formula	space group	theory	energy of mixing from ZrSn3Se8 and ZrSn3S8 in the P-3m1 structure [meV/atom]
ZrSn3Se7S	Cm	PBE+D3(BJ)	-2.703